Simulation summary

At the PBE level, tetragonal ZnCd<sub>2</sub>Te<sub>3</sub> [I-4m2] (at 4 GPa) shows a computed minimum vertical band gap of 1.114 eV. At the PBEsol level, tetragonal Al<sub>6</sub>WNb [P4/mmm] shows a single-crystal elastic constant C33 of 285.8 GPa, a single-crystal elastic constant C44 of 107.2 GPa, a ν<sub>H</sub> of 0.236, a longitudinal sound velocity v<sub>l</sub> (polycrystalline) of 6.660 km/s, a v<sub>t</sub> (polycrystal) of 3.914 km/s and a Debye characteristic temperature from elastic data of 520.8 K. At the PW91 level, trigonal ordered Mg<sub>0.5</sub>Cd<sub>0.5</sub>S<sub>0.5</sub>Te<sub>0.5</sub> [P3m1] (+2% biaxial strain in the (0001) plane) shows an E<sub>strain</sub> of 4.931 meV per atom and an average in-plane stress (σ<sub>xx</sub> + σ<sub>yy</sub>)/2 (tensile > 0) of 1.326 GPa. According to HSE06, a two-dimensional (2D) nanosheet of VTe<sub>2</sub> has a largest local magnetic moment (spin contribution) of 1.794 Bohr magnetons. At the PBE level, hexagonal FeLiN [P6<sub>3</sub>mc] shows a volume per atom of 10.9 Å³/atom. According to PBEsol, orthorhombic SiH<sub>4</sub> [Cmcm] has a volume per atom of 6.8 Å³/atom. According to r2SCAN+D4, rhombohedral BaSi<sub>2</sub> [R-3m] (remark: doubtful: it includes the strain energy of another functional's geometry) has a heat of formation of -0.36 eV per atom. Experimentally, BaSi2 (Pnma) has a formation enthalpy of -36.6 kcal/mol (298 K). According to PBEsol, a two-dimensional (2D) nanosheet of ReMoS<sub>4</sub> has a density of states N(E) averaged over approximately E<sub>F</sub> ± 0.2 eV of 0.512 states/eV per atom. At the WC level, HfSiC2 [P3m1] (+3% biaxial strain in the (0001) plane, other dimensions held) shows an effective mass of electrons of 0.59 mₑ. At the PBEsol level, orthorhombic Mg<sub>3</sub>SeTe<sub>2</sub> [Imm2] (+3% uniaxial strain along [100]) shows a volume per atom of 31.0 Å³/atom. At the PBE+U level, triclinic MnCd<sub>2</sub>B<sub>2</sub>O<sub>6</sub> [P-1] shows a heat of formation of -2.21 eV per atom. At the PET-MAD-S 1.6 (machine-learned potential) level, Al4C2Ge [R3m] shows a softest optical mode frequency at q = 0 (negative if unstable) of 67.28 cm-1. At the PBEsol level, orthorhombic Al<sub>3</sub>TaLaSr<sub>3</sub>O<sub>12</sub> [Amm2] (-0.8% uniaxial strain along [100]) shows a density of states N(E) averaged over approximately E<sub>F</sub> ± 0.4 eV of 0.252 states/eV per atom, an E<sub>strain</sub> of 0.641 meV per atom and a uniaxial normal stress (compression negative) of -2.170 GPa. According to revTPSS, PbGeSb2TeSe4 [Cm] (remark: doubtful: it includes the strain energy of another functional's geometry) has a heat of formation of -0.25 eV per atom. According to PBE, IrCu2Ni [P3m1] has a volume per atom of 12.7 Å³/atom. At the SevenNet-0 (machine-learned potential) level, a two-dimensional (2D) nanosheet of BO<sub>2</sub>N (+1% uniaxial strain in its plane, at right angles to a shortest lattice vector, other dimensions held) shows a softest optical mode frequency at q = 0 (negative if unstable) of -590.7 cm-1.